Ca₂EuBi₂ (P3̄m1)
functional: r2SCAN+rVV10
absolute value of the spin moment μ_S at the Eu site (SOC included): 6.93 μB

Bi₂TeSI₂ (Pm)
functional: r2SCAN with spin–orbit coupling
spin splitting ΔE_VB: 160 meV
k-linear spin-splitting coefficient of the valence band: 1.2 eV Å
conduction-band spin splitting: 30 meV
k-linear conduction-band spin-splitting coefficient: 0.99 eV Å